MgFe2O2(BO3) (Pbam); r2SCAN+U; formation energy: -2.3 eV per atom
PbMnI4 (C2/m); r2SCAN+U+rVV10; sizes of spin moments (with spin-orbit coupling, Mn): 4.64 μB
Zr6AgIn (Pm-3); DFT-r2SCAN; interband ε2 (3 eV): 9.6; interband ε2 (5 eV): 6.7
Ca3Y5 (P4/mmm); DFT-r2SCAN; log moment slope with log volume: 0.19; hydrostatic bulk modulus: 28.4 GPa
CaCrF5 (C2/c); r2SCAN+U; bulk modulus: 81 GPa
Mg2RhPd (P4/mmm); DFT-r2SCAN; resistivity times mean free path along worst axis: 14.7 ×10⁻¹⁶ Ω m²
Li2SnP6O18 (P1); DFT-r2SCAN; calculated least direct gap with spin-orbit coupling: 4.74 eV
C3H3MnNaO6 (P213); r2SCAN+U+rVV10 shifted to the HSE06 gap; onset of direct absorption at 10 per μm: 6.66 eV; direct absorption at 589 nm: 0.00 per μm; efficiency of an ideal solar cell 0.5 μm thick by direct absorption: 0.0 %
MgZr2Sn (I4/mmm); DFT-r2SCAN; field gradient Vzz (Mg): -2.73 ×10²¹ V/m²; field gradient's asymmetry (Mg): 0.00; quadrupole coupling size (Mg): 13.1 MHz; highest NQR line (Mg): 3.94 MHz; field gradient Vzz (Zr): 4.63 ×10²¹ V/m²; field gradient's asymmetry (Zr): 0.00
CrMn2Ru (P4/mmm); DFT-r2SCAN; field gradient Vzz (Cr): 3.64 ×10²¹ V/m²; field gradient's asymmetry (Cr): 0.00; quadrupole coupling size (Cr): 13.2 MHz; highest NQR line (Cr): 6.60 MHz; field gradient Vzz (Mn): 3.87 ×10²¹ V/m²; field gradient's asymmetry (Mn): 0.70
Au2GaAl (R3m); DFT-r2SCAN; states at the Fermi level: 0.32 per eV per atom
Pd2PtCu4 (Immm); DFT-r2SCAN; colour CIELAB (L*): 82; colour CIELAB (a*): -1; colour CIELAB (b*): 5; colour CIELAB (C*): 5
Pd6Au3Al (P21/m); DFT-r2SCAN; states at the Fermi level: 0.49 per eV per atom
Ag4Zn5Ga2 (C2/m); DFT-r2SCAN; electrons per atom (filled shells, Ga 4p): 2.8; band centre from the Fermi level (filled shells, Ga 4p): -4.04 eV
ScMgZrZn (P4mm); DFT-r2SCAN; colour CIELAB (L*): 80; colour CIELAB (a*): 3; colour CIELAB (b*): 1; colour CIELAB (C*): 3
ScGaAl6 (Cmmm); DFT-r2SCAN; electrons per atom (filled shells, Al 3p): 2.1; band centre from the Fermi level (filled shells, Al 3p): -4.05 eV
AuSb4Te7 (P-3m1); r2SCAN+rVV10; colour CIELAB (L*): 86; colour CIELAB (a*): 0.00; colour CIELAB (b*): -4; colour CIELAB (C*): 4
SnB4S7 (Pmn21); DFT-r2SCAN; electron mass (along a): 0.38 m_e; electron mass (along c): 0.76 m_e; electron mass (along b): 2.0 m_e
RbPtF6 (P-1); DFT-r2SCAN; mean Bader basin volume (Rb): 25.0 Å³; mean Bader basin volume (Pt): 11.1 Å³; mean Bader basin volume (F): 14.9 Å³
BaSrNi4Sn2 (P-6m2); DFT-r2SCAN; wavelength (dip in reflectance): 650 nm; reflectance (dip in reflectance): 43 %
BaPu2Cl8 (P-1); r2SCAN+rVV10 shifted to the HSE06 gap; onset of direct absorption at 1 per μm: 3.40 eV; calculated onset above band gap: 0.06 eV; onset of direct absorption at 10 per μm: 5.82 eV; direct absorption at 589 nm: 0.00 per μm; efficiency of an ideal solar cell 0.5 μm thick by direct absorption: 1.6 %
FeInO2Cl2 (Pmm2); r2SCAN+U+rVV10 shifted to the HSE06 gap; refractive index at long wavelengths: 1.98; electronic permittivity: 3.93; refractive index at 589 nm: 2.06; birefringence at long wavelengths: 0.075; birefringence at 589 nm: 0.092; Abbe number: 16
Tl2(HF2)F (Immm); r2SCAN+rVV10; electron effective mass: 0.59 electron masses
Li4FeCrO6 (P1); r2SCAN+U; mean spins with what they induce (Fe): 4 μB; mean spins with what they induce (Cr): 2 μB
CeSeS (Immm); DFT-HSE06; calculated band gap: 0.0 eV
RaInSb (Pnma); r2SCAN+rVV10; reflectance (450 nm): 43 %; reflectance (550 nm): 47 %; reflectance (633 nm): 43 %; reflectance (650 nm): 43 %
Fe2Pt3Au (P4/mmm); DFT-r2SCAN; states at the Fermi level: 0.66 per eV per atom
As3P (Cmcm); DFT-r2SCAN; resistivity times mean free path along worst axis: 124 ×10⁻¹⁶ Ω m²
BaPt4Sn4 (P42/n); DFT-r2SCAN; volume: 24 Å³ per atom
Ta4WMn5 (P4/mmm); DFT-r2SCAN; interband ε2 (3 eV): 30; interband ε2 (5 eV): 17
BaTaV2O8 (P1); r2SCAN+U; volume: 16 Å³ per atom
Cu2Au6Ga (P42/mnm); DFT-r2SCAN; colour CIELAB (L*): 84; colour CIELAB (a*): 10; colour CIELAB (b*): 13; colour CIELAB (C*): 16